First-principles data

Co3Ni2Ag (P-3m1), on the lattice of Co3Ni2Cu
functional: PW91
net spin moment: 1.00 μ_B/atom

LiO (P4₂/mmc, no. 131)
functional: r²SCAN
density of states within about 0.2 eV of the Fermi energy: 0.139 states/eV per atom

ordered Sn₀.₂₅Si₀.₂₅Ge₀.₅ (R3m, no. 160)
functional: LAK
density of states within about 0.2 eV of the Fermi energy: 0.013 states/eV per atom

NaLiNi₂F₇ (C2/m, no. 12)
functional: PBE+U
formation enthalpy: -2.44 eV atom⁻¹